orthorhombic CaPdO<sub>3</sub> in Cmcm was studied in r²SCAN+rVV10, where its ρ equals 5.83 g/cc, its energy relative to competing phases equals 8 meV/atom and its cohesive energy E<sub>c</sub> equals 4.79 eV per atom.